Calculated properties

At the r2SCAN level, SrAl₂Si₃S₁₀ (space group P4/mcc) shows a computed bandgap energy of 3.31 eV. At the r2SCAN level, Ni₆IrCu (space group P6̄m2) shows a magnetic moment per atom of 0.61 μ_B/atom. According to r2SCAN+U, Ca₅V₃O₁₃ (space group P6₃/m) has a min(E_non-FM) − EFM of -11.9 meV per magnetic atom. According to r2SCAN, YScCu2 (space group Fm-3m) has a root-mean-square Fermi speed ⟨v_F²⟩^(1/2) of 5.53 10⁵ m/s, an a-axis plasma frequency of 4.93 eV, a plasma frequency ωp along b of 4.93 eV and a plasma frequency ωp along c of 4.93 eV. According to r2SCAN, Ni₈CdZn₂Si₁₃ (space group F4̄3m) has a cell volume per atom of 13.4 Å^3/atom. According to r2SCAN, the (3 1 0) AgCuZnSiS₄ surface (space group Pna2₁) (remark: perhaps lowered by a distortion) has a surface energy γ of 0.39 J m⁻². At the r2SCAN+U level, the (001) surface of BaCuSi2O6 (space group I4/mmm) shows a VBM depth below vacuum of 3.91 eV. At the HSE06 level, Ba₂SiS₄ (space group Pnma) shows a computed bandgap energy of 4.10 eV.